| Compound | Symmetry | System | Theory | Remark | Result |
|---|---|---|---|---|---|
| gaseous GeMe2(NH2) | - | name: amidodimethylgermanium | binary-encounter-Bethe (BEB) theory on G0W0 levels//ωB97X-D3(BJ) | this method missed its lab check | peak value of the total electron ionisation cross-section Q_ion 13.4 Å² |
| amorphous In-Ga-Zn-O (In:Ga:Zn = 2:3:1) | - | In atom (bonded to 6 O; 3.65 Å from the defect) at interstitial H (charge -1; as a hydroxyl; nearest metals Ga at 2.3 Å, Ga at 2.3 Å, Ga at 2.7 Å, In at 2.8 Å and In at 2.9 Å) | DFT (r2SCAN) | not checked against measurements; a learned potential made the glass; metals trap two of the electrons, and in HSE06 such forms are almost never as stable as charge +1; without the cell's charged background, about 0.2 eV higher per unit of positive charge; with the core hole its sign may differ | initial-state chemical shift of the In 1s binding energy from its mean in the defect-free film -0.03 eV; initial-state ΔBE(In 1s) vs. the same atom without the defect -0.02 eV |
| monoclinic ZrO2 | P21/c, monoclinic | Rh_Zr defect, charge -2, spin 1/2, about C1 symmetry, nucleus: O with 3 Zr at 2.08 to 2.16 Å, 2.56 Å from the atom with the most spin | hybrid DFT (HSE06) | this charge is never the stable one | isotropic hyperfine interaction with the oxygen-17 nucleus -35.9 MHz; axial component of the ¹⁷O hyperfine tensor, (A∥ − A_iso)/2 -4.45 MHz; ¹⁷O C_Q -0.69 MHz; EFG asymmetry parameter η 0.48; Voronoi atomic spin population ρ 0.036 electrons; atomic s spin population ρ_s (PAW sphere) 0.004 electrons |
| elementary step BH2OC(CF3)(CHC(CF3)(O))* → BH2* + hfac* over Ir(111) | - | hfac: hexafluoroacetylacetonate | optB88-vdW//rev-vdW-DF2 | not checked against measurements; a bond is so stretched that an adsorbate may be little more than its pieces; a lower, chelated state may have been missed | ΔE of reaction with adsorbates at infinite separation 0.45 eV |
| amorphous In-Ga-Zn oxide (In:Ga:Zn = 3:2:1) | - | Zn atom (bonded to 4 O at 1.89 to 2.11 Å), defect-free, quenched sample 8 | r2SCAN with semicore states | such values missed their lab check; a learned potential made the glass | ⁶⁷Zn NMR quadrupolar coupling parameter C_Q -27.6 MHz |
| cubic Y2O3 | - | Al_Y defect, charge -1, spin 1/2, on the Y site with 6 O at a mean 2.28 Å, about C1 symmetry, nucleus: Y with 6 O at 2.22 to 2.47 Å, with the most spin | DD-PBE0 on HSE06 geometries | - | Voronoi atomic spin population ρ 0.204 electrons |
| the reaction Cu(P(CH3)3)(acac)* → Cu(CH3C(O)CHC(CH2)O)(P(CH3)3)* + H* on Al-terminated θ-CuAl2(001) precovered with 2.7 CH3CH(CH2)CH3 per nm² | - | 1.83 nm² cell, acac: acetylacetonate | optB88-vdW//rev-vdW-DF2 | the same calculation in rev-vdW-DF2 missed its lab check on clean surfaces' barriers; the surface itself rearranges; a bond is so stretched that an adsorbate may be little more than its pieces; the layer rearranges into a higher form than its reference, and a lower one may exist; an adsorbed state may be short-lived; it may split as it lands; the search may have missed a lower arrangement of the layer | E_a from the adsorbed reactant 1.82 eV |
| a-In-Ga-Zn-O (In:Ga:Zn = 1:3:2) containing an F_i defect | - | site where it relaxes to a fluoride ion in the -1 charge state, F coordinated to Zn (1.95 Å) and Ga (1.98 Å), Fermi level at the CBM, relative to ½F2 | hybrid DFT (HSE06) | a learned potential made the glass; not checked against measurements; one site in one model | formation energy of the defect in the -1 charge state -3.45 eV |
| Hf0.5Zr0.5O2 with the monoclinic P21/c structure, Ho acceptors on 12.5% of the cation sublattice, O-site vacancies (3.12%) providing charge compensation | - | fully relaxed Hf14Zr14Ho4O62 supercell, one special quasi-random structure | DFT (r2SCAN) | not checked against measurements | smallest pseudocubic lattice constant 5.178 Å; intermediate axis length of the pseudocubic unit cell 5.223 Å; longest edge of the pseudocubic cell 5.336 Å |
| adsorbed W atom on free-standing monolayer 2H-WSe2 under 2% biaxial compressive strain | - | - | hybrid DFT (HSE06) | - | stable charge state at midgap Fermi level 0.00 e; most positive stable charge state 1 e; lower limit of the stable charge-state range 0.00 e |
| amorphous InGaZnO4 | - | reaction Zn-O + NH3 → Zn-NH2 + H-O of one molecule with one Zn-O bond, at one 1.97 Å bond picked for a low transition state, with the attacked Zn bonded to 5 O, and the leaving O to 2 Zn, 1 Ga and 1 In at angles of 91°, 104° and 148° to the bond, at the transition state | r2SCAN+rVV10 | a learned potential made the glass; other bonds change too; the attacked bond doesn't fully break; a higher saddle may lie on the way | q_Bader(attacked Zn) 1.30 e; Bader charge on the leaving O atom -1.29 e; q_Bader(N of the molecule) -1.35 e; Bader charge on the transferred H atom 0.59 e |
| V_N + F near the Si3N4/Si(001) interface | - | z = 0.3 Å into amorphous Si3N4, with z = 0 at interface 1 | hybrid DFT (HSE06) | one site in one model; the defect moves or rebonds away from this site; this method missed its lab check | isotropic Si-29 hyperfine coupling constant of the atom with the largest spin density, charge state +1 -239.7 MHz |
| the reaction CH3OH* → CH2OH* + H* on Ru(0001) precovered with 2.0 CH2CHCHCH2 per nm² | - | 1.02 nm² cell | optB88-vdW//rev-vdW-DF2 | the same calculation in rev-vdW-DF2 missed its lab check on clean surfaces' barriers; any barrier to entering the layer is left out | apparent activation barrier, referenced to the gas-phase reactant 0.15 eV |
| pre-reactive complex for gas-phase ligand exchange between SnCl2 and SiH2I2 to form SnClI and SiH2ClI | - | spin singlet | ωB97X-D3(BJ) | - | Si–Cl distance (bond formed in the reaction) 3.30 Å; bond order (Mayer) of the Si–Cl bond formed on going from reactants to products 0.08 |
| amorphous In-Ga-Zn-O (In:Ga:Zn = 1:4:1) | - | In atom (bonded to 5 O at 2.08 to 2.27 Å), quenched, defect-free, sample ID 5 | LAK on r2SCAN geometries | such values missed their lab check, which had only other elements; a learned potential made the glass; the sign means little, as η is near 1 | ¹¹⁵In quadrupolar coupling constant C_Q -158 MHz |
| bixbyite In2O3 | - | C_O defect | DFT (r2SCAN) | - | N_unpaired (q = +6) 0.0 |
| Ge(111), with one H on each top Ge atom | - | etch step (*Ge)GeH2Cl → *GeH + GeHCl(g) (GeHCl leaving), 1.25 nm² cell | r2SCAN+rVV10 | this method missed its lab check on barriers; the products lie above the transition state; the saddle covers only part of the step | energy barrier 1.53 eV; largest forward energy span between any two states of the reaction profile, including desorption 1.82 eV |
| the reaction HCOOH* → CHOH* + O* on Rh(211) precovered with 1.7 acac per nm² | - | 1.78 nm² cell, acac: acetylacetonate | rev-vdW-DF2 | this method missed its lab check on clean surfaces' barriers; any barrier to entering the layer is left out | apparent activation barrier, referenced to the gas-phase reactant -0.01 eV |
| the reaction MoF5(g) + 17/4 SiH4(g) → MoSi2(s) + 1/4 SiF4(g) + 2 SiF2(g) + 17/2 H2(g) | - | - | ωB97M(2) with measured sublimation enthalpies and rev-vdW-DF2's formation energy of the solid | the same calculation in ωB97M-V missed its lab check | ΔH_rxn(298 K) -5.77 eV |
| gaseous AsOF2 | - | name: difluorooxoarsenic | binary-encounter-Bethe (BEB) theory on Hartree-Fock orbitals with an ωB97M-V threshold | not checked against measurements; its ionization threshold is unsure | electron-impact ionization rate constant (Maxwellian EEDF, T_e = 2 eV) 2.7e-17 m³/s |
| shorted ferroelectric capacitor with P4mm PbTiO3(001) meeting the terminal Ru plane of RuAl(001) at both interfaces | - | 16-cation-plane film, TiO2-terminated at the bottom and PbO-terminated at the top, RuAl (CsCl type) strained to the film in-plane lattice, sharp interfaces, single domain, polarization up toward the top electrode, plane numbering starting at the interface the polarization points away from | r2SCAN+rVV10 | not checked against measurements; the electrode is strained by up to 8.0% | average cation Bader charge in cation layer 7 2.29 e; average cation Bader charge in cation layer 8 1.43 e; average cation Bader charge in cation layer 9 2.29 e; average cation Bader charge in cation layer 10 1.43 e; average cation Bader charge in cation layer 11 2.29 e; average cation Bader charge in cation layer 12 1.43 e |
| H_i near the interfaces of the HfO2/SiO2/Si(110) stack | - | 6.5 Å deep in the Si from interface 1, upper Si(110) surface facing SiO2, bonds to 2 Si at charge +1 vs. 1 Si at charge -1 | hybrid DFT (HSE06) | one site in one model; shallow levels aren't counted | preferred charge state for a Fermi level at the Si valence-band edge 1 e; equilibrium charge state at E_F = E_C in Si -1 e |
| V_O–2F complex near the interface of a-ZrO2 on a-SiO2 | - | z = 0.3 Å into amorphous ZrO2, with z = 0 at interface 1 | hybrid DFT (HSE06) | one site in one model; a lower structure may be missing; not checked against measurements | passivation energy with respect to molecular F2 for E_F at midgap of amorphous ZrO2 (exothermic < 0) -7.71 eV; passivation reaction energy (negative if exothermic) from 2 HF, releasing H2, Fermi level at mid-gap of amorphous ZrO2 -1.90 eV |
| monolayer In2S3 in the α-In2Se3 structure | - | in a form with sixfold metals and the middle anion off-centre, on the polar form's lattice | DFT-LDA | not checked against measurements | relative energy (polar phase set to zero) -49.12 meV per 5-atom cell |
| clean Ag(111) surface after uptake of 4.6 S atoms/nm² | - | reaction 1/2 S2(g) → S(surface), cell area 0.86 nm² | RPBE//r2SCAN+rVV10 | r2SCAN+rVV10 missed its lab check; a rebuilt layer, which a real surface needn't reach | mean energy of reaction for building up this coverage from zero -0.75 eV; mean differential reaction energy over the coverage step from 3.5 per nm² to this coverage -0.82 eV |
| rhombohedral LaAlO3 | R-3c, rhombohedral | As_i defect, each chemical potential set to the energy per atom of the pure element | hybrid DFT (HSE06) | a lower state may be missing; the guest may have taken a host atom's site; an unsure finite-size correction; not checked against measurements | formation energy at the VBM for charge state +5 -2.80 eV |
| a free-standing (111) film of 10 cation layers cut from polar orthorhombic (Pca21) HfO2 | - | polar axis c, with 1 × (OH⁻ added on the positive face and H⁺ added on the negative face) per 45 Å² cell | r2SCAN+rVV10 | not checked against measurements | average metal–oxygen bond distance for O bonded to 2 cations at the positively poled surface 2.02 Å; mean Bader charge q_B of μ_2-O at the surface on the positive side of the polarization -1.28 e; average metal–oxygen bond distance for O bonded to 3 cations at the positively poled surface 2.16 Å; mean Bader charge q_B of μ_3-O at the surface on the positive side of the polarization -1.33 e; average metal–oxygen bond distance for O bonded to 4 cations at the positively poled surface 2.18 Å; mean Bader charge q_B of μ_4-O at the surface on the positive side of the polarization -1.34 e |
| Nb at one outermost-plane Si site of the Si-terminated MnP-type RhSi(011) slab | - | lattice parameters b < a < c | rev-vdW-DF2 | this method missed its lab check on pure metals | Nb-for-Si substitution energy vs. solid niobium and silicon 1.98 eV |
| the reaction (CH3)3CNH2* → (CH3)3CNH* + H* on Mo(110) precovered with 2.9 (CH3)3CN per nm² | - | 1.75 nm² cell | r2SCAN+rVV10//rev-vdW-DF2 | the same calculation in rev-vdW-DF2 missed its lab check on clean surfaces' barriers; the clean surface's cell may differ in width | transition-state destabilisation relative to the clean surface, both energies referenced to the gas (positive = less stable) 1.11 eV |
| HfS2 | P-3m1 | 1T polytype, in tension along [2-1-10], other stresses relaxed | r2SCAN+rVV10 | - | stiffness of the softest long-wavelength acoustic mode at a tensile strain of 10% 6.4 GPa; stiffness of the softest long-wavelength acoustic mode at a tensile strain of 12.5% 5.6 GPa |
| non-crystalline In-Zn oxide of metal composition In:Zn = 5:1 | - | O atom (bonded to 4 In; 2.80 Å from the defect) at an O vacancy holding one H (charge +1; as H on metal; the missing O was bonded to 2 In and 1 Zn; nearest metals Zn at 1.9 Å, In at 2.2 Å, In at 2.5 Å, Zn at 3.2 Å and In at 3.2 Å) | HSE06 on r2SCAN geometries | such values missed their lab check; a learned potential made the glass | ¹⁷O quadrupole coupling constant (C_Q) 2.54 MHz |
| reactant complex of the gas-phase ligand exchange NbBr5 + Al(N(CH3)2)3 → Nb(N(CH3)2)Br4 + Al(N(CH3)2)2Br | - | spin singlet | ωB97X-D3(BJ) | - | Al–Br distance (bond formed in the reaction) 2.78 Å; bond order (Mayer) of the Al–Br bond formed on going from reactants to products 0.30 |